rev-vdW-DF2 predicts that a vacancy of Te beside a vacancy of Te in the same plane in free-standing monolayer 2H-MoTe2 (remark: such values missed their lab check) has a transition level ε(+/0) measured from the VBM of -0.19 eV, a transition level ε(+/0) measured down from the CBM of 1.30 eV and an ε(+1/0) − E_vac of -5.27 eV.
r2SCAN with HSE06 band edges gives arsenic incorporated on the hafnium sublattice (As(Hf)) in monoclinic HfO2 (space group P21/c) (remark: the host's gap may be too narrow; this method missed its lab check) a transition level ε(+/-) measured from the VBM of 2.18 eV and a transition level ε(+/-) measured down from the CBM of 3.51 eV.
G0W0 from r2SCAN + r2SCAN+rVV10 relaxation energies predicts that antimony incorporated on the boron sublattice (Sb(B)) in h-BN (remark: a charge may not be stable; an unsure finite-size correction; the host's gap may be too narrow; not converged with the cell's size; not checked against measurements) has a transition level ε(2+/+) measured from the VBM of 0.42 eV.
DD-RSH-CAM gives ruthenium incorporated on the molybdenum sublattice (Ru(Mo)) in 3R-MoS2 (space group R3m) (remark: less sure for a partly filled d or f shell; a lower state may be missing) a transition level ε(0/-) measured from the VBM of 1.04 eV and a transition level ε(0/-) measured down from the CBM of 0.35 eV.
hybrid DFT (HSE06) gives a substitutional barium atom (Ba(Si)) in Si (remark: not converged with the cell's size) a transition level ε(+/0) measured from the VBM of 0.45 eV, a transition level ε(+/0) measured down from the CBM of 0.69 eV, a transition level ε(0/-) measured from the VBM of 0.79 eV and a transition level ε(0/-) measured down from the CBM of 0.35 eV. As measured, Si (Fd-3m) has a defect level below the conduction band of 0.32 eV (for Ba, donor) and a defect level above the valence band of 0.5 eV (for Ba, acceptor).
DD-RSH-CAM gives zinc incorporated on the aluminum sublattice (Zn(Al)) in ordered Sc0.125Al0.875N (space group Cm) (chemically ordered alloy, 2a site, 4 N neighbors, mean bond length 1.91 Å) (remark: a lower state may be missing; the carriers may be the host's own; a charge may not be stable; this method missed its lab check) a transition level ε(+/0) measured from the VBM of 0.22 eV and a transition level ε(+/0) measured down from the CBM of 5.80 eV.
r2SCAN+rVV10 predicts that ruthenium atom replacing tungsten in a free-standing 2H-WS2 monolayer (remark: such values missed their lab check) has a transition level ε(0/-) measured from the VBM of 1.94 eV, a transition level ε(0/-) measured down from the CBM of 0.03 eV and an ε(0/-1) − E_vac of -4.01 eV.
r2SCAN with HSE06 band edges predicts that vanadium (V, which isn't a vacancy) on Zn's site in ZnInGaO4 (space group R3m) (remark: less sure for a partly filled d or f shell; an unsure finite-size correction; the host's gap may be too narrow; this method missed its lab check) has a transition level ε(3+/2+) measured from the VBM of 1.83 eV and a transition level ε(3+/2+) measured down from the CBM of 1.19 eV.
hybrid DFT (HSE06) predicts that interstitial Cr in ZnTe (space group F-43m) (remark: a lower state may be missing; the guest may have taken a host atom's site; spin-orbit coupling matters here, and is left out; less sure for a partly filled d or f shell; this method missed its lab check) has a transition level ε(+/0) measured from the VBM of 1.87 eV and a transition level ε(+/0) measured down from the CBM of 0.45 eV.
r2SCAN with HSE06 band edges predicts that a titanium interstitial (Ti(i)) in hexagonal La2O3 (space group P-3m1) (remark: a lower state may be missing; less sure for a partly filled d or f shell; r2SCAN misplaces the host's 4f levels; an unsure finite-size correction; the host's gap may be too narrow) has a transition level ε(4+/2+) measured from the VBM of 3.05 eV and a transition level ε(4+/2+) measured down from the CBM of 2.23 eV.
hybrid DFT (HSE06) predicts that an adatom of Al on free-standing monolayer 2H-MoSe2 (remark: depends on the cell's size; such values missed their lab check) has a transition level ε(+/0) measured from the VBM of 1.38 eV, a transition level ε(+/0) measured down from the CBM of 0.60 eV and an ε(+1/0) − E_vac of -4.34 eV.
DD-r2SCAN gives chlorine incorporated on the oxygen sublattice (Cl(O)) in baddeleyite (ZrO2) (ground-state configuration in each charge state) (remark: not checked against measurements) a transition level ε(+/0) measured from the VBM of 5.33 eV, a shift per unit pressure of the (+1/0) defect level measured from the valence band edge, E_T − E_V of 22 meV/GPa and a pressure coefficient of the energy separation from the (+1/0) level up to the CBM of -20 meV/GPa.
DD-r2SCAN predicts that palladium incorporated on the silicon sublattice (Pd(Si)) in 4H-SiC (space group P63mc) (ground-state configuration in each charge state) (remark: not checked against measurements) has a transition level ε(+/0) measured from the VBM of 1.13 eV, a shift per unit pressure of the (+1/0) defect level measured from the valence band edge, E_T − E_V of 5 meV/GPa and a pressure coefficient of the energy separation from the (+1/0) level up to the CBM of -2 meV/GPa.
hybrid DFT (HSE06) predicts that gold incorporated on the gallium sublattice (Au(Ga)) in β-Ga2O3 (4i Wyckoff site, 6 O neighbours, mean distance 2.00 Å) (remark: spin-orbit coupling matters here, and is left out; less sure for a partly filled d or f shell; the host's gap may be too narrow) has a transition level ε(-/2-) measured from the VBM of 3.62 eV and a transition level ε(-/2-) measured down from the CBM of 0.61 eV.
DD-r2SCAN predicts that an oxygen vacancy (V(O)) in zircon-type ZrSiO4 (ground-state configuration in each charge state) (remark: not checked against measurements) has a transition level ε(2+/0) measured from the VBM of 4.02 eV, a shift per unit pressure of the (+2/0) defect level measured from the valence band edge, E_T − E_V of -17 meV/GPa and a pressure coefficient of the energy separation from the (+2/0) level up to the CBM of 44 meV/GPa.
G0W0 from r2SCAN + r2SCAN+rVV10 relaxation energies predicts that phosphorus incorporated on the selenium sublattice (P(Se)) in cristobalite-like GeSe2 (space group I-42d) (remark: not converged with the cell's size; not checked against measurements) has a transition level ε(+/0) measured from the VBM of 0.61 eV and a transition level ε(0/-) measured from the VBM of 1.29 eV.